Calculated properties

TaV3S4Se4 (space group P3m1, trigonal) by rVV10 => total magnetic moment per atom 0.2 μB per atom
Mn3Ir (space group Pm-3m) by DFT (LDA) => total magnetic moment per atom 0.0 μB per atom
barium monoferrite (BaFe2S4) (space group I4/m, tetragonal) by HSE03 => total magnetic moment per atom 0.0 μB per atom
VZrCrRu (space group P4mm, tetragonal) by rev-vdW-DF2 => total magnetic moment per atom 0.1 μB per atom
Mo2MnS2Se4 (space group P3m1, trigonal) by rVV10 (remark: not the ground state; doubtful: two programs disagree under rVV10) => total magnetic moment per atom 0.2 μB per atom
VTe2 (space group P-6m2, hexagonal) by DFT-HSE06 => total magnetic moment per atom 0.3 μB per atom
LiFeF4 (space group Cmmm) by r²SCAN+rVV10 => total magnetic moment per atom 0.0 μB per atom
Fe2NiB2 (space group P2/m, monoclinic) by PBEsol+SOC => total magnetic moment per atom 0.6 μB per atom
Fe2Al3 (space group P-3m1, trigonal) by DFT-PBEsol => total magnetic moment per atom 0.0 μB per atom
CrGa2S4 (space group P-3m1, trigonal), -0.75% biaxial strain in the (0001) plane by DFT-r2SCAN => total magnetic moment per atom 0.6 μB per atom
CoCu5 (space group C2/m, monoclinic) by DFT (LDA) => total magnetic moment per atom 0.2 μB per atom
MnFe2ZnN (space group P4/mmm, tetragonal) by optB88-vdW => total magnetic moment per atom 0.8 μB per atom
CoNi5 (space group P4/mmm), -1.6% uniaxial strain along [110] by DFT-r2SCAN => total magnetic moment per atom 0.9 μB per atom
Heusler-type Mn3Si, -2.4% uniaxial strain along [001] by MN15-L => total magnetic moment per atom 2.1 μB per atom
CrSnO2 (space group P63/mmc) by HISS => total magnetic moment per atom 0.7 μB per atom
Hg3Mn3Se4Te2 (space group P3m1) by DFT-PBEsol (remark: not the ground state) => total magnetic moment per atom 1.2 μB per atom